Computed values

Calculations on CuAgGa₂O₄ (P3m1) ((1+1) SL) with DFT-LDA yield an energy of formation of -1.3 eV per atom.
With DFT (PBEsol), we obtain for Ru2GeSi (P21) (remark: doubtful: it includes the strain energy of another functional's geometry) an energy of formation of -0.5 eV per atom.
With PET-OMAD-S (machine-learned potential), we obtain for Au₃CuSn₂Sb₂ (P2/m) ((1+1) SL) an energy of formation of -0.1 eV per atom.
With SevenNet-l3i5 (machine-learned potential), we obtain for Y₂InN₃ (Immm) an energy of formation of -1.1 eV per atom.